Calculated properties

| Crystal | Space group | Case | Method | Remark | Result |
|---|---|---|---|---|---|
| alpha-Al$_{2}$O$_{3}$ | R-3c | $\mathrm{V_{O}}$–$\mathrm{C_{O}}$ complex, total spin moment of 1 μB in the -1 charge state and 0 μB in the -2 charge state, with a metastable structure in the -1 charge state | DD-r²SCAN | such values missed their lab check | reorganisation energy λ for q = -1, starting at the q = -2 equilibrium geometry 1.40 eV; mean number of phonons emitted (Huang–Rhys factor) on relaxing in charge state -1 from the charge -2 geometry 22; effective harmonic phonon energy of the q = -1 potential energy curve in the -1/-2 configuration coordinate diagram 54 meV; reorganisation energy λ for q = -2, starting at the q = -1 equilibrium geometry 1.48 eV; mean number of phonons emitted (Huang–Rhys factor) on relaxing in charge state -2 from the charge -1 geometry 22; effective harmonic phonon energy of the q = -2 potential energy curve in the -1/-2 configuration coordinate diagram 58 meV |
| cubic GaP | - | $\mathrm{Os_{Ga}}$, total spin moment of 0 μB in the +1 charge state and 1 μB in the 0 charge state | DD-r²SCAN | such values missed their lab check | reorganisation energy λ for q = +1, starting at the q = 0 equilibrium geometry 0.19 eV; mean number of phonons emitted (Huang–Rhys factor) on relaxing in charge state +1 from the charge 0 geometry 9.5; effective harmonic phonon energy of the q = +1 potential energy curve in the +1/0 configuration coordinate diagram 18 meV; reorganisation energy λ for q = 0, starting at the q = +1 equilibrium geometry 0.19 eV; mean number of phonons emitted (Huang–Rhys factor) on relaxing in charge state 0 from the charge +1 geometry 9.5; effective harmonic phonon energy of the q = 0 potential energy curve in the +1/0 configuration coordinate diagram 19 meV |